Calculated properties

formula & space group & theory & isotropic shear modulus μ (Hill approximation) [GPa] & Young's modulus E in the Hill approximation [GPa] & maximum phonon frequency at Γ (simulation cell) [1/cm] & enthalpy of mixing ΔH_mix from the C2/m end members Sb2AsS2 and Sb2PS2 [meV atom⁻¹] & Hill-averaged Poisson ratio \\
\hline
Sb4AsPS4 & Cm, No. 8 & rVV10 & 19.60 & 49.30 & 330.3 & 4.097 & 0.258 \\